DFT results

Calculations on the H_i defect in TaN (#187) (under 1 bar of H2, if no compound forms) with r2SCAN (remark: not checked against measurements) yield a log10 of the equilibrium concentration of dissolved H in atoms per host atom at 100 °C of -17.8, a log10 of the equilibrium concentration of dissolved H in atoms per host atom at 400 °C of -11.6 and a log10 of the equilibrium concentration of dissolved H in atoms per host atom at 800 °C of -8.8. Calculations on the H_i defect in W2C (#162) (under 1 bar of H2, if no compound forms) with r2SCAN (remark: not checked against measurements) yield a log10 of the equilibrium concentration of dissolved H in atoms per host atom at 100 °C of -11.2, a log10 of the equilibrium concentration of dissolved H in atoms per host atom at 400 °C of -7.6 and a log10 of the equilibrium concentration of dissolved H in atoms per host atom at 800 °C of -5.9. Calculations on the H_i defect in V2AlC (#194) (under 1 bar of H2, if no compound forms) with r2SCAN (remark: not checked against measurements) yield a log10 of the equilibrium concentration of dissolved H in atoms per host atom at 100 °C of -7.4, a log10 of the equilibrium concentration of dissolved H in atoms per host atom at 400 °C of -5.7 and a log10 of the equilibrium concentration of dissolved H in atoms per host atom at 800 °C of -4.9. Calculations on the H_i defect in TiB2 (#191) (under 1 bar of H2, if no compound forms) with r2SCAN+rVV10 on rescaled r2SCAN geometries (remark: not checked against measurements) yield a log10 of the equilibrium concentration of dissolved H in atoms per host atom at 100 °C of -24.5, a log10 of the equilibrium concentration of dissolved H in atoms per host atom at 400 °C of -15.1 and a log10 of the equilibrium concentration of dissolved H in atoms per host atom at 800 °C of -10.8. Calculations on the H_i defect in VC (#225) (under 1 bar of H2, if no compound forms) with r2SCAN+rVV10 on rescaled r2SCAN geometries (remark: not checked against measurements; run without spin, though r2SCAN would give the crystal moments) yield a log10 of the equilibrium concentration of dissolved H in atoms per host atom at 100 °C of -26.6, a log10 of the equilibrium concentration of dissolved H in atoms per host atom at 400 °C of -16.1 and a log10 of the equilibrium concentration of dissolved H in atoms per host atom at 800 °C of -11.3. Calculations on interstitial H in VSi2 (P6222) (under 1 bar of H2, if no compound forms) with r2SCAN (remark: not checked against measurements) yield a log10 of the equilibrium concentration of dissolved H in atoms per host atom at 100 °C of -16.8, a log10 of the equilibrium concentration of dissolved H in atoms per host atom at 400 °C of -11.0 and a log10 of the equilibrium concentration of dissolved H in atoms per host atom at 800 °C of -8.3. With r2SCAN+rVV10 on rescaled r2SCAN geometries, we obtain for interstitial H in ZrB2 (P6/mmm) (under 1 bar of H2, if no compound forms) (remark: not checked against measurements) a log10 of the equilibrium concentration of dissolved H in atoms per host atom at 100 °C of -23.4, a log10 of the equilibrium concentration of dissolved H in atoms per host atom at 400 °C of -14.6 and a log10 of the equilibrium concentration of dissolved H in atoms per host atom at 800 °C of -10.5. Calculations on interstitial H in ZrSi2 (Cmcm) (under 1 bar of H2, if no compound forms) with PBEsol on rescaled r2SCAN geometries (remark: not checked against measurements) yield a log10 of the equilibrium concentration of dissolved H in atoms per host atom at 100 °C of -15.3, a log10 of the equilibrium concentration of dissolved H in atoms per host atom at 400 °C of -10.0 and a log10 of the equilibrium concentration of dissolved H in atoms per host atom at 800 °C of -7.5.